First-principles data

We ran r²SCAN on ZrBaN2 (I-42d, No. 122) (remark: doubtful) and found that its conduction-band effective mass is 0.88 m_0.

When Nb3Mo3IrAl (R3) is calculated with GGA-PBEsol (remark: doubtful: the average over energy may be far from the value at the Fermi level itself, and can even change the other way), the near-Fermi-level density of states (DOS, window half-width ≈ 0.2 eV) is 1.146 states/eV per atom.

We ran HSE06+D3 on O1-nickel dioxide (P-3m1, No. 164) (remark: without LO-TO splitting) and found that its ω_max(Γ) is 711 cm-1.

We ran GGA-PBEsol on Pt5ZrSb (P4/mmm, No. 123) and found that its elastic constant C33 is 274.1 GPa, its elastic constant C44 is 41.10 GPa, its ν_VRH is 0.370, its longitudinal sound velocity vl (polycrystalline) is 4.109 km/s, its transverse wave speed cT in a polycrystalline solid is 1.866 km/s and its Debye characteristic temperature from elastic data is 241.7 K.

When LiH3SO (C2/m, No. 12) is calculated with HSE06+D3 (remark: doubtful: the cell and its end members may not have kept one structure), the energy relative to the composition-weighted average of LiH3O2 and LiH3S2 in their C2/m forms is 87.34 meV per atom.

When Rb2Sb2STe3 (P1, No. 1) is calculated with GGA-PBEsol (remark: doubtful), the ε∞ (isotropic average) is 8.518 and the static refractive index n(0) averaged over directions is 2.919.

When KGeO6I (P312) is calculated with HSE06, the mean atomic volume is 14.8 Å³/atom.

We ran GGA-PBEsol on Ir3EuB2 (P6/mmm, No. 191) and found that its near-Fermi-level density of states (DOS, window half-width ≈ 0.2 eV) is 1.098 states/eV per atom, its near-EF spin polarization is 79.35 %, its VRH shear modulus G is 137.2 GPa, its polycrystalline Young's modulus (Hill) is 348.1 GPa, its elastic constant C11 is 426.4 GPa and its elastic constant C12 is 152.4 GPa.

We ran PBEsol+SOC on Pd2Cu2InSn (I4mm) (-0.8% biaxial strain in the (110) plane) and found that its near-Fermi-level density of states (DOS, window half-width ≈ 0.2 eV) is 0.425 states/eV per atom.

We ran GGA-PBEsol on Hg4SnSe2Te3 (Cm, No. 8) and found that its theoretical density is 8.450 g/cm³, its average nearest-neighbor distance ⟨dNN⟩ is 2.808 angstrom, its a is 7.496 angstrom, its b-axis length is 4.324 angstrom, its lattice parameter c is 17.89 angstrom and its conventional unit-cell parameter β is 97.89 deg.

When ordered Hg0.5Zn0.5S (Pna2_1, No. 33) is calculated with PET-MAD-S 1.6 (machine-learned potential), the ΔEf is -0.62 eV/atom.

We ran B3PW91 on Mg5SrN2Sb2 (I4/mmm, No. 139) and found that its computed band gap is 1.20 eV.

When WAs2 (C2/m) is calculated with CHGNet 0.3.0 (machine-learned potential) (remark: without LO-TO splitting), the ω_max(Γ) is 215 cm-1.

When FeMoV2 (Fm-3m, No. 225) is calculated with HSEsol, the bulk modulus K is 267 GPa.

We ran GGA-PBEsol on Mg2Ca2Sr2Sb2AsP (Cm, No. 8) and found that its conduction-band effective mass is 0.29 m_0.

When Mg2Zn4S2Te3Se (C2) is calculated with optB88-vdW, the harmonic mean of the directional hole effective masses is 0.300 m_0.

We ran r2SCAN+rVV10+SOC on BiY3Se4F4 (P3m1, No. 156) and found that its ΔEf is -2.76 eV/atom.

When ZnRh5 (P4/mmm, No. 123) (+0.8% biaxial strain in the (001) plane) is calculated with r²SCAN, the near-Fermi-level density of states (DOS, window half-width ≈ 0.2 eV) is 1.235 states/eV per atom, the E(ε) − E(0) is 1.898 meV per atom and the mean in-plane stress (negative in compression) is 2.537 GPa.

When Rb2VF4 (I4/mmm) (-1% biaxial strain in the (001) plane) is calculated with HSE06, the highest zone-center phonon frequency of the computed cell is 515.0 cm-1, the highest spin magnetic moment among all atomic sites is 2.429 μ_B, the E(ε) − E(0) is 1.254 meV per atom and the mean in-plane stress (negative in compression) is -1.173 GPa.

We ran r2SCAN-L on ordered Ge0.25Si0.75 (P-6m2, No. 187) (-3% biaxial strain in the (0001) plane, other dimensions held) and found that its computed minimum direct band gap is 1.438 eV.

When In2Zn4YLaMg2 (C222, No. 21) is calculated with HSE06, the longitudinal sound velocity vl (polycrystalline) is 4.239 km/s, the transverse wave speed cT in a polycrystalline solid is 2.355 km/s and the Debye characteristic temperature from elastic data is 278.5 K.

When Rb4Li4Te3Se (I4mm) is calculated with GGA-PBEsol (remark: doubtful), the harmonic mean of the directional hole effective masses is 0.773 m_0.

When ordered In0.75Al0.25Sb (P3m1, No. 156) is calculated with HISS+SOC, the mean atomic volume is 33.0 Å³/atom.

When In2Li2S3Se (C2, No. 5) is calculated with r²SCAN (remark: without LO-TO splitting), the ω_max(Γ) is 368 cm-1.